First-principles data

According to SevenNet-0 (machine-learned potential), MgSc₂SiN₄ (I4̄2m, no. 121) has an elastic stiffness c44 of 80.31 GPa, a Poisson's ratio (Voigt–Reuss–Hill average) of 0.333, a polycrystalline longitudinal sound velocity of 8.518 km/s, an aggregate shear-wave velocity VS of 4.260 km/s and a Debye temperature from elastic constants of 606.9 K.

At the DFT-PBEsol level, Pd₃B₂ (Imma, no. 74) shows an electronic DOS in a window of about ±0.2 eV centered on the Fermi energy of 0.287 states/eV per atom.

According to HSE06+D3, ordered In₀.₅Al₀.₅Cl₃ (C2, no. 5) has a computed smallest direct gap of 5.417 eV and a median optical transition energy E_med of 11.02 eV.

According to r2SCAN+D3(BJ), CdI2-type HfSe₂ has an average electron effective mass of 0.49 m_0.

At the PET-OMAD-S (machine-learned potential) level, LiGaC (P6₃/mmc, no. 194) shows a bulk elastic modulus of 81 GPa.

At the DFT (LDA) level, TlAu₂PO₄ (I4̄2m, no. 121) shows a hole effective mass mh* harmonically averaged over directions of 1.079 m_0.

At the DFT-PBEsol level, LiBiO₃ (R3c, no. 161) (in the unit cell of LiNbO₃) (remark: without LO-TO splitting) shows a highest optical phonon frequency at Γ of 668 1/cm.

At the PET-OMat-S (machine-learned potential) level, LaTi₂BiO₆ (I4mm, no. 107) shows a lowest ω_opt(Γ) (< 0 if imaginary) of -50.11 1/cm.

According to DFT-HSE06, Co₂Ni₃Pt₅Cu₆ (P1, no. 1) (ordered, space group P1, 41% unlike pairs) (remark: doubtful: it includes the strain energy of another functional's geometry) has an E − E(P1 order, 59% unlike pairs) of 43.60 meV/atom.

At the revTPSS level, Al₂GaP₂As (I4mm, no. 107) shows an electronic DOS in a window of about ±0.2 eV centered on the Fermi energy of 0.413 states/eV per atom.

According to DFT-PBEsol, LaZrP₂ (R3̄m, no. 166) has a mean atomic volume of 21.6 Å3/atom.

According to HSE12s, MnFe4Pt3Pd4 (Pmmm) (+4.5% shear strain between [100] and [010]) (remark: not the ground state) has an electronic DOS in a window of about ±0.4 eV centered on the Fermi energy of 0.314 states/eV per atom, a DOS spin polarization near EF of -27.43 % and a max. atomic spin moment ms of 4.397 Bohr magnetons.

At the DFT-PBEsol level, Fe₃Co₅ (Pmmm, no. 47) shows a mean atomic volume of 10.8 Å3/atom.

According to r2SCAN+rVV10, hexagonal Ge₂Bi₂Te₅ (P3̄m1, no. 164) (under biaxial strain of -1.6% in the (0001) plane) has a computed smallest direct gap of 0.780 eV.

According to r2SCAN+D3(BJ), VHfTaSe₆ (R3, no. 146) (remark: doubtful: it includes the strain energy of another functional's geometry) has an E_f of -1.10 eV atom⁻¹.

At the r2SCAN+D3(BJ) level, C₅₂H₆₂Si₂ (P1̄, no. 2) shows a computed bandgap of 0.65 eV.